Calculated properties

monoclinic ZrO2 (P21/c), C on O's site next to Cl on O's site, charge 0, spin 1/2, on the O site with 4 Zr at a mean 2.21 Å and the O site with 3 Zr at a mean 2.09 Å, about C1 symmetry, nucleus: Zr with 6 O at 2.07 to 2.36 Å and 1 C at 2.21 Å, 2.21 Å from the atom with the most spin / PBEsol on HSE06 geometries (remark: this charge is never the stable one; the isotropic part is numerically unsure by about 3 MHz; the isotropic part lacks core polarization) / isotropic ⁹¹Zr hyperfine coupling a: -97.8 MHz